Calculations on $\mathrm{B_{i}}$ in zinc indium gallium oxide ZnInGaO$_4$ (R3m) (ordered model, charge +3) with HSE06 yield a distance from B to In (the nearest In) of 2.49 Å and a stretching force constant between B and In (the nearest In) of 6.2 eV/Å².